Calculated properties

According to ωB97M-V//r2SCAN+rVV10, the reaction O-H* + Ru(C6H6)(chd) → O-Ru(C6H6)(chd·H)* (Ru(C6H6)(chd) = (benzene)(1,3-cyclohexadiene)ruthenium) at a full inhibitor layer of (dimethylamino)trimethylsilane (bound by SiMe3(NMe2) + H* → SiC3H9* + C2H7N; 2.8 per nm²), less one molecule per cell, on amorphous SiO2 film surface with an areal OH density of 4.1/nm² (1.45 nm² cell) (remark: not checked against measurements; an unconfirmed saddle; one patch of a glass that a learned potential made; the slab has a lower form) has a transition-state energy relative to the separated reactants of 0.55 eV, an activation barrier from the adsorbed state of 1.37 eV and a ΔETS, inhibited minus uninhibited surface, each at its best site of 0.87 eV.